First-principles data

DFT (r2SCAN) gives NbMoAs2 (space group Pc) (superlattice with 2/2 periodicity) a B0 of 183 GPa.

r²SCAN+D3(BJ) gives TaSeS (space group R3m) (superlattice with 1/1 periodicity) a mass density of 7.816 g/cm³, an avg. NN distance rNN of 2.508 angstrom, an a-axis lattice constant of 3.385 angstrom, a c-axis lattice parameter of 18.75 angstrom, a mean interatomic distance between selenium and its 3 nearest neighbouring atoms of 2.596 angstrom and a mean interatomic distance between sulfur and its 3 nearest neighbouring atoms of 2.463 angstrom.

SG4 predicts that MgAsP (space group I2_12_12_1) (superlattice with 1/1 periodicity) has a hole eff. mass (directional harmonic avg.) of 0.271 mₑ, a polycrystalline shear modulus in the Voigt-Reuss-Hill approximation of 16.59 GPa, a VRH Young's modulus of 43.84 GPa, a max. Γ phonon freq. (computed cell) of 383.4 cm^-1, a polycrystalline Poisson's ratio ν (Hill average) of 0.321 and a longitudinal wave velocity of the polycrystalline aggregate of 4.379 km/s.

PET-OMAD-S+D3(BJ) (machine-learned potential) gives ordered Ba0.5Ca0.5ZnBiH (space group Pm) (superlattice with 1/1 periodicity) an average volume per atom of 20.8 Å^3/atom.

DFT (r2SCAN) gives Nb2Fe3Pt3 (space group Pmmm) a DOS near EF (about ±0.4 eV) of 0.520 states/eV per atom, a spin polarization around the Fermi energy of -50.94 % and a highest spin magnetic moment among all atomic sites of 2.684 Bohr magnetons.

PET-OMAD-S (machine-learned potential) predicts that HfRhPdAg (space group Pmmm) has a formation energy from the elements of -0.62 eV/atom.

hybrid DFT (HSE06) gives Eu4Bi2O (space group I4/mmm) a highest spin magnetic moment among all atomic sites of 6.735 Bohr magnetons.

SCAN predicts that Pd2AuSn (space group Fm-3m) has a calculated band gap of 0.00 eV.

PET-OMat-S (machine-learned potential) predicts that Fe2PtPdSi2 (space group P4mm) has a formation energy from the elements of -0.46 eV/atom.

AFQMC gives KBaP (space group F-43m) a cohesion energy of 2.903 eV/atom.

hybrid DFT (HSE06) gives Sr2Y2O4IBr (space group P4mm) (2 + 2 superlattice) a mass density of 4.677 g/cm³, an avg. NN distance rNN of 2.518 angstrom, an a-axis lattice constant of 4.073 angstrom, a c-axis lattice parameter of 26.70 angstrom, a mean interatomic distance between iodine and its 22 nearest neighbouring atoms of 3.947 angstrom and a mean interatomic distance between bromine and its 22 nearest neighbouring atoms of 3.857 angstrom.

DFT (PBEsol) predicts that Nb2IrPtSi2 (space group Pmc2_1) (superlattice with 1/1 periodicity) has a formation energy from the elements of -0.89 eV/atom.